DFT results

DFT-PBE run on cubic perovskite AlLaO3, at 2 GPa (remark: doubtful: it includes the strain energy of another functional's geometry) finished: enthalpy relative to the Imma structure = 5.480 meV/atom
DFT (LDA) run on ZrTiCu2 (space group Cm), +1% uniaxial strain along [001] finished: density of states within about 0.4 eV of the Fermi level = 1.004 states/eV per atom, largest spin moment on one atom = 0.001 μB
DFT-PBEsol run on tetragonal AgCs2SbI6 (space group P4/mmm), +3.6% biaxial strain in the (100) plane finished: volume = 44.3 Å³ per atom
WC run on cubic SbO (space group Pm-3m) finished: calculated band gap = 0.00 eV
DFT-r2SCAN run on rhombohedral GaSb (space group R-3m), at 2 GPa finished: density of states within about 0.2 eV of the Fermi level = 0.487 states/eV per atom, mean Fermi velocity = 13.54 10⁵ m/s
DFT-PBE run on orthorhombic In9Co4La11 (space group Cmmm) finished: formation energy = -0.42 eV per atom
DFT (LDA) run on trigonal InSc2N3 (space group P-3m1), +2% uniaxial strain along [0001], other dimensions held finished: electron effective mass = 0.50 electron masses
DFT-PBEsol run on rhombohedral Ag3InO2 (space group R-3m) finished: density of states within about 0.2 eV of the Fermi level = 0.146 states/eV per atom